Calculated properties

Within PBE+D3(BJ), Mo$_{4}$S$_{5}$Se$_{3}$ (#6) is found to have a shortest center-to-vertex distance in the Se coordination polyhedron of 2.518 Å and a first-shell Se bond distance (max.) of 2.532 Å.
Cu$_{6}$S$_{5}$Se (#8) was studied in r2SCAN, where its shortest center-to-vertex distance in the Se coordination polyhedron equals 2.245 Å and its first-shell Se bond distance (max.) equals 2.371 Å.
Within r2SCAN, Pb7SSe3Te3 (Cm) is found to have a shortest center-to-vertex distance in the Se coordination polyhedron of 3.004 Å and a first-shell Se bond distance (max.) of 3.418 Å.
Within PBE+D3(BJ), Pt$_{2}$Se$_{4}$Te$_{2}$V (#12) is found to have a shortest center-to-vertex distance in the Se coordination polyhedron of 2.515 Å and a first-shell Se bond distance (max.) of 2.570 Å.
Within rev-vdW-DF2, PdPtSe$_{4}$ (#14) is found to have a shortest center-to-vertex distance in the Se coordination polyhedron of 2.441 Å and a first-shell Se bond distance (max.) of 2.479 Å.
beta-gallium sesquiselenide was studied in PBE, where its shortest center-to-vertex distance in the Se coordination polyhedron equals 2.376 Å and its first-shell Se bond distance (max.) equals 2.509 Å.
Ga$_{4}$SSe$_{2}$Te (#8) was studied in rev-vdW-DF2, where its shortest center-to-vertex distance in the Se coordination polyhedron equals 2.464 Å and its first-shell Se bond distance (max.) equals 2.472 Å.
Within PBE+D3(BJ), Se$_{4}$TiZr (#10) is found to have a shortest center-to-vertex distance in the Se coordination polyhedron of 2.570 Å and a first-shell Se bond distance (max.) of 2.664 Å.
Cd$_{3}$Se$_{2}$Te$_{2}$Zn (#6) was studied in PBEsol, where its shortest center-to-vertex distance in the Se coordination polyhedron equals 2.450 Å and its first-shell Se bond distance (max.) equals 2.660 Å.
Within r2SCAN+D3(BJ), HfPtSe$_{2}$Te$_{2}$ (#10) is found to have a shortest center-to-vertex distance in the Se coordination polyhedron of 2.568 Å and a first-shell Se bond distance (max.) of 2.676 Å.
Within rev-vdW-DF2, Ge$_{3}$SSe$_{3}$Sn (#6) is found to have a shortest center-to-vertex distance in the Se coordination polyhedron of 2.576 Å and a first-shell Se bond distance (max.) of 2.837 Å.
Within PBEsol, Ge$_{3}$PbSe$_{4}$ (#8) is found to have a shortest center-to-vertex distance in the Se coordination polyhedron of 2.633 Å and a first-shell Se bond distance (max.) of 3.139 Å.
Within PBEsol, MoSe$_{8}$V$_{3}$ (#12) is found to have a shortest center-to-vertex distance in the Se coordination polyhedron of 2.452 Å and a first-shell Se bond distance (max.) of 2.493 Å.
CdNa$_{2}$Se$_{4}$Sn (#12) was studied in PBEsol, where its shortest center-to-vertex distance in the Se coordination polyhedron equals 2.673 Å and its first-shell Se bond distance (max.) equals 3.056 Å.
Within PBEsol, S$_{2}$SeSn$_{4}$Te (#6) is found to have a shortest center-to-vertex distance in the Se coordination polyhedron of 2.779 Å and a first-shell Se bond distance (max.) of 2.800 Å.
Ga$_{6}$Se$_{7}$ (#11) was studied in PBEsol (remark: doubtful), where its shortest center-to-vertex distance in the Se coordination polyhedron equals 2.478 Å.